crystal	space group	system	functional	computed band gap [eV]
monoclinic In2AlBSb4	#8	(010) facet, 8.6 Å thick layer	HSE06 hybrid DFT	1.07